Calculated properties

| Crystal | Space group | Functional | Remark | Energy of formation [eV/atom] |
|---|---|---|---|---|
| lanthanum copper manganese germanide (LaCuMnGe$_2$) | I$\bar{4}$m2, #119 | PET-OMat-S (machine-learned potential) | - | -0.51 |
| intermetallic NbMoCuAl$_5$ | Pmm2, #25 | vdW-DF | doubtful: it includes the strain energy of another functional's geometry | -0.30 |
| WTiAl10 | P312 | r2SCAN+rVV10 | - | -0.19 |
| Ru2W3CN4 | P3m1 | PET-OMat-S (machine-learned potential) | - | 0.07 |